When an isolated neutral H–Ta atom pair (projectile: H, target: Ta at rest, energy: lab frame, scattering: classical, potential: repulsive part, state: lowest found) is calculated with scalar-relativistic r2SCAN (remark: not checked against measurements), the nuclear stopping cross section (at 101 eV) is 1.31 eV Å², the nuclear stopping cross section (at 302 eV) is 1.91 eV Å², the nuclear stopping cross section (at 1006 eV) is 2.47 eV Å² and the nuclear stopping cross section (at 3017 eV) is 2.75 eV Å².